Calculated properties

Within SOGGA11-X, ordered Ba₁.₅Sr₀.₅SH₂ in Cm is found to have a computed band gap of 4.60 eV. ordered PtSe₀.₇₅S₀.₂₅ in P-1 was studied in PBEsol, where its E_mix (ref. PtS and PtSe, both P42/m) equals 3.217 meV/atom. As₃BeMgPSi₂ in P1 was studied in HSE06, where its computed band gap equals 1.76 eV. Within BEEF-vdW, ordered GaP₀.₅Sb₀.₂₅As₀.₂₅ in Pm is found to have a Hill-averaged shear modulus GH of 39.05 GPa, a modulus of elasticity (Hill average) of 95.99 GPa, a highest phonon frequency at q = 0 for the cell used in the calculation of 347.7 cm^-1, an E_mix (ref. Ga₂PSb and Ga₂PAs, both Pmc21) of 13.58 meV/atom, an isotropic Poisson ratio (VRH) of 0.229 and a HV (empirical estimate) of 5.896 GPa.